Simulation summary

Task: estimate the HSE result for interstitial Rh in 4H-SiC (P63mc) (4H polytype, charge +1, spin 1, about C3v symmetry, nucleus: C with 4 Si at 1.87 to 1.99 Å and 1 Rh at 2.32 Å, 2.32 Å from the atom with the most spin, mean of 3 alike) (remark: the ground state is unsure).
Answer: isotropic ¹³C hyperfine coupling a 28.4 MHz, axial ¹³C hyperfine coupling b (A∥ = a + 2b) 4.70 MHz, net spin on the atom (in its Voronoi cell) 0.089 electrons, net s spin on the atom (in its PAW sphere) 0.009 electrons and net p spin on the atom (in its PAW sphere) 0.041 electrons

Task: estimate the r2SCAN on HSE06 geometries result for N on C's site next to O on C's site in C (Fd-3m) (charge 0, spin 1/2, about Cs symmetry, nucleus: C with 4 C at 1.54 to 1.55 Å, 2.51 Å from the atom with the most spin, mean of 2 alike) (remark: in a test radical the isotropic part was over 25% off the all-electron value).
Answer: isotropic ¹³C hyperfine coupling a 16.4 MHz and axial ¹³C hyperfine coupling b (A∥ = a + 2b) 1.48 MHz